dissociative electron attachment to gas-phase Ru(O2CH)3 forming O2CH⁻ and Ru(O2CH)2 by ωB97M-V//ωB97X-D3(BJ) (remark: not checked against measurements) => 0 K thermochemical limit for the reaction -0.18 eV
vacancy-compensated Sc-doped Pca2₁ HfO2, Sc on 6.25% of cation sites and vacancies on 1.56% of O sites, (001) layer strained biaxially by -2%, random alloy modelled by a single Hf30Sc2O63 SQS, no domain walls, long axis as 1 and polarization direction as 3, fluorite taken as the nonpolar reference by PBEsol (remark: not checked against measurements) => elastic constant C11 441 GPa, elastic constant C22 397 GPa, elastic constant C33 420 GPa, elastic constant C23 151 GPa, elastic constant C13 143 GPa, elastic constant C12 197 GPa
Pca2_1 HfO2 (001) slab in vacuum (12 cation layers), bare slab, polar direction along c, face labels follow the polarization of the bulk-truncated structure by r2SCAN+rVV10 (remark: not checked against measurements; the film left that phase as it relaxed, and what it became depends on the search; the phase may yet survive in DFT; a lower form may have been missed) => cation layer 1 effective coordination number (layers numbered from the +P face) 4.8, cation layer 2 effective coordination number (layers numbered from the +P face) 6.0, cation layer 3 effective coordination number (layers numbered from the +P face) 6.1, cation layer 4 effective coordination number (layers numbered from the +P face) 6.5, cation layer 5 effective coordination number (layers numbered from the +P face) 6.7, cation layer 6 effective coordination number (layers numbered from the +P face) 6.7
amorphous In-Ga oxide (In:Ga = 1:1), O atom (of those within 4 Å) whose 1s level changes most at an O vacancy holding one H (charge +1) by LAK ΔSCF on r2SCAN geometries (remark: not checked against measurements; a learned potential made the glass; without the cell's charged background, about 0.2 eV higher per unit of positive charge; some sites include a lasting rearrangement of the glass) => mean O 1s core-level binding-energy shift over 12 sites (relative to the O mean in the defect-free film) 0.05 eV, shift in O 1s core-electron binding energy (ΔCEBE) from the O average of the film without defects, minimum of 12 sites -0.32 eV, highest of 12 site-resolved oxygen 1s binding-energy shifts, with the oxygen mean in the defect-free film taken as zero 0.59 eV
a-InGaZnO4 (low density, 4.75 g/cc), O atom (bonded to 1 In and 2 Ga; 3.51 Å from the defect) at interstitial H (charge -1; as a hydroxyl; nearest metals Ga at 2.4 Å, Zn at 2.5 Å, In at 2.5 Å, Zn at 3.0 Å and In at 3.0 Å) by HSE06 on r2SCAN geometries (remark: such values missed their lab check; a learned potential made the glass; it may ionize in a larger cell; metals trap two of the electrons, and in HSE06 such forms are almost never as stable as charge +1) => oxygen-17 quadrupolar coupling C_Q 4.74 MHz
zinc-blende SiGe in F-43m, Ni on Si's site, an ordered alloy, net spin 1 μB at charge +1 and 2 μB at charge 0 by HISS (remark: the same atoms are lower as another defect; the spin is unsure; such values missed their lab check) => photoluminescence linewidth at 0 K for recombination of a conduction-band electron with the defect in charge state +1 0.08 eV
near-interfacial V_O defect with one H atom added, a-HfO2 on a-InGaZn4O7, d_int = 1.0 Å (in a-HfO2, from interface #1) by HSE06 (remark: one site in one model; one charge is only metastable; the passivant doesn't stay bonded at the defect; includes a wider rearrangement of the stack; its depth differs with its charge; this method missed its lab check) => (+3/+1) charge transition level above the a-InGaZn4O7 VBM 2.88 eV
Q³ α-cristobalite SiO2(101) surface (4.9 SiOH nm⁻²), band of the antisymmetric Si-O stretch of O bonded to two Si (one mode per cell) at the reacting site before the step O-SiH2I* + H2O → O-SiH2(OH)* + HI (earlier: SiH2I2 binds at O-H and loses I as HI), 1.6 nm² supercell by PBEsol (remark: such values missed their lab check in r2SCAN+rVV10) => vibrational frequency in the harmonic approximation 1140 1/cm
Pca2_1 Hf0.5Zr0.5O2 (111) slab in vacuum (4 cation layers), polarization along c, alternating Hf and Zr planes, 1×2 supercell, 1 O²⁻ moved from the negative to the positive surface per 91 Å² cell by one-shot HSE06 on r2SCAN+rVV10 orbitals and geometries (remark: not checked against measurements) => E_surf (mean of both faces) 1.25 J/m2, total energy relative to the bulk m-phase (P21/c) 507.7 meV per cation, bulk energy difference ΔE, parent phase minus monoclinic (P21/c) phase 66.1 meV per cation, reaction energy per pair of charges placed on the surfaces, relative to the clean slab (negative if favourable) -0.248 eV, change in ionization potential relative to the bare film (from the bulk VBM, averaged over both surfaces) -0.07 eV
the reaction Ru(tmm)(CO)3* → Ru(CH2C(CH)CH2)(CO)3* + H* on Ru(0001) precovered with 3.8 NH per nm², 1.59 nm² cell, tmm: trimethylenemethane by r2SCAN+rVV10//rev-vdW-DF2 (remark: the same calculation in rev-vdW-DF2 missed its lab check on clean surfaces' barriers) => TS energy vs. gas-phase reactant -3.00 eV, change in transition-state energy from the clean surface, with both energies relative to the gas 0.61 eV
vacancy-compensated Ba-doped Pca2₁ HfO2, Ba on 3.12% of cation sites and vacancies on 1.56% of O sites, Hf31BaO63 SQS (one configuration), (001) film strained biaxially by -1%, collective polarization reversal with role reversal of polar and spacer layers by LDA (remark: the same calculation in r2SCAN+rVV10 missed its lab check; real films switch at far lower fields) => intrinsic switching field from the maximum slope of the energy path, forward 15.8 MV/cm, backward-switching intrinsic Ec, from the steepest gradient of the energy–polarization path 13.8 MV/cm
bond-breaking step that turns adsorbed CH2OH into adsorbed HCHO plus hydrogen adatom on Al/Sc-terminated Al3Sc(111) by RPBE//rev-vdW-DF2 => forward activation barrier from the adsorbed reactant 0.62 eV
isolated AlN(11-20) slab of 3 cation planes built from the P6_3mc wurtzite phase, without adsorbed species by one-shot HSE06 on r2SCAN+rVV10 orbitals and geometries (remark: not checked against measurements) => E_surf (mean of both faces) 2.54 J/m2, energy relative to bulk wurtzite (P63mc) 1412.1 meV per cation
a-Si3N4 with 4.3 NH2/nm² and 4.3 NH/nm², reaction N-H* + Ru(EtCp)(NC4H4) → N-Ru(EtCp)* + pyrrole (Ru(EtCp)(NC4H4) = (ethylcyclopentadienyl)(pyrrolyl)ruthenium), 1.16 nm² surface unit cell by ωB97M-V//r2SCAN+rVV10 (remark: r2SCAN+rVV10 missed its lab check on barriers; its edge-sharing tetrahedra may be unusually reactive; one patch of a glass that a learned potential made; the slab has a lower form) => ΔE‡ (from the adsorbed state) 1.55 eV, energy of the transition state with respect to the separated reactants 0.49 eV
gaseous COI2, name: diiodooxocarbon by PBE0-D3(BJ)//ωB97X-D3(BJ) => vertical IE 9.50 eV, adiabatic ionisation energy 9.43 eV
TaN in P-6m2, Si on N's site by PBEsol on r2SCAN geometries (remark: not checked against measurements; may not be converged with the cell's size) => Si impurity formation energy, referenced to bulk Si and N2 6.05 eV
isolated slab with 3 metal-atom layers built from bulk antipolar Pbca ZrO2 in the (100) orientation, indexing cell: 10.1 × 5.3 × 5.1 Å, adsorbates: none by HSE06 on r2SCAN+rVV10 geometries (remark: not checked against measurements; it may have no barrier to the lower form; only metastable) => E_surf (mean of both faces) 2.03 J/m2, total energy relative to the bulk m-phase (P21/c) 1183.1 meV per cation, absolute difference in E_vac between the top and bottom surfaces 0.37 eV
the reaction CH2CHCHCH2* → CH2CHCHCH* + H* on Al-terminated θ-CuAl2(001) by harmonic transition-state theory on rev-vdW-DF2 (remark: this method missed its lab check on barriers) => lg(k_fwd/s⁻¹) at 200 °C -3.0, lg(k_fwd/s⁻¹) at 300 °C -0.1, lg(k_fwd/s⁻¹) at 400 °C 1.9, log10 of the reverse rate constant in s⁻¹ at 300 °C, per site at unit coverages 2.5, reactive sticking coefficient at 300 °C (log10) -3.0
Al+Ta co-substituted Hf0.5Zr0.5O2 with the tetragonal P42/nmc structure (cation-site fractions: 6.25% Al, 6.25% Ta), +2% biaxial strain relative to the polar phase's (001) plane, lowest-energy orientation for this phase, one Hf14Zr14Al2Ta2O64 SQS cell by r2SCAN (remark: the same calculation in r2SCAN+rVV10 missed its lab check; the tetragonal cell is distorted, and is tetragonal only on average) => average clamped static dielectric constant 24.5, strain-clamped static relative permittivity normal to the film, fourfold axis perpendicular to the film normal 28.4, lowest principal static dielectric constant at constant strain 17.2, middle eigenvalue of the static dielectric tensor at fixed strain 25.0, largest eigenvalue of the static dielectric tensor at fixed strain 31.4
Si(111):H (one H per top-layer Si), reaction Si-H* + InMe3 → Si-InMe2* + CH4 (ligand exchange on a hydrogen-ended surface), 1.15 nm² surface cell by transition-state theory on HSE06-D3(BJ)//r2SCAN+rVV10 with a ωB97M-V cluster correction (remark: not checked against measurements) => log_10 r for barrier crossing from the gas phase (r in s⁻¹ per unoccupied site, p = 1 Torr, T = 100 °C) -12.7, log_10 r for barrier crossing from the gas phase (r in s⁻¹ per unoccupied site, p = 1 Torr, T = 200 °C) -9.9, log_10 r for barrier crossing from the gas phase (r in s⁻¹ per unoccupied site, p = 1 Torr, T = 300 °C) -8.1, log_10 r for barrier crossing from the gas phase (r in s⁻¹ per unoccupied site, p = 1 Torr, T = 400 °C) -6.8, base-10 logarithm of the forward reaction rate constant (s⁻¹) from the adsorbed complex at 100 °C -7.5, base-10 logarithm of the forward reaction rate constant (s⁻¹) from the adsorbed complex at 200 °C -3.5
capacitor at V = 0 (film: wurtzite Al0.67Sc0.33N (0001), both electrodes: TiN (111) with Ti termination), 6 cation layers, cation-ordered alloy with the minority species in zigzag chains, rocksalt-structured TiN strained into lattice match with the film, sharp-interface monodomain model, layers indexed from the interface at the tail of P by r2SCAN+rVV10 (remark: not checked against measurements; the electrode is strained by up to 5.6%) => out-of-plane component of the cation–anion relative polar displacement for cation layer 1 0.64 Å, out-of-plane component of the cation–anion relative polar displacement for cation layer 2 0.54 Å, out-of-plane component of the cation–anion relative polar displacement for cation layer 3 0.55 Å, out-of-plane component of the cation–anion relative polar displacement for cation layer 4 0.55 Å, out-of-plane component of the cation–anion relative polar displacement for cation layer 5 0.54 Å, out-of-plane component of the cation–anion relative polar displacement for cation layer 6 0.57 Å
NaTaO3 perovskite, monodomain (001) epilayer at 0 K, -2% equibiaxial strain, Pnma, pseudocubic a ≤ b, fixed-strain boundary conditions by r2SCAN+rVV10 with PBEsol's Born charges and ε∞ (remark: this method missed its lab check; a very soft mode makes the permittivity uncertain normal to the film; functionals disagree over twofold along one direction; the soft mode is very sensitive to the pseudopotentials) => smallest principal component of the static permittivity tensor 61.8, intermediate principal static relative permittivity 63.8, largest principal component of the total (electronic + ionic) static dielectric tensor 550
a-WO3 surface (4.1 OH nm⁻²) representing the native oxide of tungsten, reaction O-[C3H9Si]* + MoCl5 → O-MoCl4* + [C3H9Si]Cl at a full inhibitor layer of (dimethylamino)trimethylsilane (bound by SiMe3(NMe2) + H* → SiC3H9* + C2H7N; 2.7 per nm²), lateral cell area 1.46 nm², under 10 Pa of gas by transition-state theory on r2SCAN+rVV10 (remark: not checked against measurements; a surface atom is drawn up, over an unknown barrier; an unconfirmed saddle; one patch of a glass that a learned potential made; with estimated vibrations) => base-10 logarithm of the per-site net rate in s⁻¹ at 250 °C, assuming no competing reactions -20.6, base-10 logarithm of the per-site net rate in s⁻¹ at 400 °C, assuming no competing reactions -16.3, base-10 logarithm of the per-site net rate in s⁻¹ at 550 °C, assuming no competing reactions -13.6
pristine W(110) compared to a-SiO2 with a surface OH density of 4.1 per nm², initial uptake of MoOCl4 after the inhibitor acetic acid (100 Pa; a layer with a one-molecule gap in each cell wherever it stays), gas-phase precursor at a pressure of 10 Pa by transition-state theory on r2SCAN+rVV10 (no better than guessing on published processes) (remark: this method missed its lab check on sticking probabilities; first steps on ideal surfaces, not a film's selectivity; one patch of a glass that a learned potential made; the slab has a lower form; this approach missed its lab check on selectivity; uptake on W(110) is rough) => log10 of the uptake selectivity for W(110) over SiO2 (ratio of rates) at 250 °C 6.2